Computed values

GaIn₂P₃ [I-4m2, #119], under biaxial strain of -1.5% in the (001) plane by hybrid DFT (HSE06) → computed band-gap energy 1.68 eV